Simulation summary

With r²SCAN shifted to the HSE06 gap, we obtain for CsPm(SeO4)2 (P-3) an ordinary index n_o at 589 nm (E ⊥ c) of 1.62 and a n (E ∥ c, λ = 589 nm) of 1.64.

Calculations on Be2PH (Pm) with r²SCAN shifted to the HSE06 gap yield a refractive index (589 nm, 33° from c) of 2.56, an index of refraction at 589 nm along a principal axis tilted 53° from a of 2.80 and a real part of the refractive index for E ∥ b at 589 nm of 2.95.

Calculations on MgV5O12 (P1) with r²SCAN+U shifted to the HSE06 gap yield a 589 nm refractive index along an indicatrix axis inclined at 47° to b of 2.77, an index of refraction at 589 nm along a principal axis tilted 29° from a of 2.96 and a refractive index (589 nm, 30° from c) of 3.02.

Calculations on Ca5As3H (P63/mcm) with r²SCAN shifted to the HSE06 gap yield an ordinary index n_o at 589 nm (E ⊥ c) of 3.47 and a n (E ∥ c, λ = 589 nm) of 3.29.

Calculations on Mg5Te4S (P3m1) with r²SCAN+rVV10 shifted to the HSE06 gap yield an ordinary index n_o at 589 nm (E ⊥ c) of 2.34 and a n (E ∥ c, λ = 589 nm) of 2.38.

Calculations on FeAlW2O8 (P-1) with r²SCAN+U shifted to the HSE06 gap yield a refractive index (589 nm, 25° from c) of 1.97, an index of refraction at 589 nm along a principal axis tilted 7° from a of 2.29 and a 589 nm refractive index along an indicatrix axis inclined at 26° to b of 2.47.

With r²SCAN+U shifted to the HSE06 gap, we obtain for Ni6OF11 (Cm) a real part of the refractive index for E ∥ b at 589 nm of 1.57, an index of refraction at 589 nm along a principal axis tilted 43° from a of 1.67 and a refractive index (589 nm, 22° from c) of 1.69.

With r²SCAN shifted to the HSE06 gap, we obtain for SrEu(CN2)I2 (Cm) a refractive index (589 nm, 18° from c) of 1.78, a real part of the refractive index for E ∥ b at 589 nm of 1.82 and an index of refraction at 589 nm along a principal axis tilted 13° from a of 2.00.

With r²SCAN shifted to the HSE06 gap, we obtain for Cu2CoSiS4 (Pmn21) a refractive index n along [100] at λ = 589 nm of 2.88, a real part of the refractive index for E ∥ b at 589 nm of 3.07 and a n (E ∥ c, λ = 589 nm) of 2.96.

With r²SCAN shifted to the HSE06 gap, we obtain for NaAlNpO5 (C2/c) a real part of the refractive index for E ∥ b at 589 nm of 1.95, an index of refraction at 589 nm along a principal axis tilted 10° from a of 1.96 and a refractive index (589 nm, nearly ⊥ ab plane) of 2.02.

Calculations on C20H14F4N4O2 (P-1) with r²SCAN+rVV10 shifted to the HSE06 gap yield a 589 nm refractive index along an indicatrix axis inclined at 14° to b of 1.63, a refractive index (589 nm, 32° from c) of 1.85 and an index of refraction at 589 nm along a principal axis tilted 42° from a of 1.93.

With r²SCAN+rVV10 shifted to the HSE06 gap, we obtain for Rb2NpSe3 (C2/m) a refractive index at 589 nm normal to the ab plane of 2.25, a 589 nm refractive index along an indicatrix axis inclined at 20° to b of 2.50 and an index of refraction at 589 nm along a principal axis tilted 20° from a of 2.53.